Computed values

Crystal & System & Method & Remark & Relaxation volume ΔV_rel of the 0 charge state [Å³] & Rate of change of formation energy with (001) in-plane biaxial tensile strain at charge 0 [meV/%] & Lowest slope of formation energy vs. tensile strain among defect orientations, uniaxial stress along [100], charge 0 [meV/%] & Strain sensitivity of the defect formation energy under [100] uniaxial tensile stress, signed maximum over orientations (q = 0) [meV/%] \\
\hline
B4 zinc monoxide & Li dopant on a Zn site neighboring a Li dopant on a Zn site (Li_{Zn}–Li_{Zn}), in its lowest form at each charge & HSE06 & not checked against measurements & 2.5 & -16 & -32 & 39 \\